r2SCAN predicts that V₃IrNi₃Si₅ [R3m, No. 160] (remark: doubtful: it includes the strain energy of another functional's geometry) has a formation energy of -0.3 eV per atom.
PET-OMat-S (machine-learned potential) predicts that Ta₃Co₇RuAl [P3m1, No. 156] has a formation energy of -0.3 eV per atom.